amorphous HfO2 with 6.7 OH/nm², reaction [C4H10O3P]H* + Ru(EtCp)2 → [C4H10O3P]Ru(EtCp)* + EtCpH (Ru(EtCp)2 = bis(ethylcyclopentadienyl)ruthenium) at a full inhibitor layer of butylphosphonic acid (bound by BuPO3H2 + OH* → PC4H10O3* + H2O; 3.3 per nm²), at a gas pressure of 10 Pa, in a 1.19 nm² simulation cell
functional: transition-state theory on optB88-vdW//r²SCAN+rVV10
remark: not checked against measurements; from a constrained structure, not a true saddle; one patch of a glass that a learned potential made; with estimated vibrations
base-10 logarithm of the per-site net rate in s⁻¹ at 150 °C, assuming no competing reactions: -21.8
base-10 logarithm of the per-site net rate in s⁻¹ at 250 °C, assuming no competing reactions: -18.0
base-10 logarithm of the per-site net rate in s⁻¹ at 350 °C, assuming no competing reactions: -15.4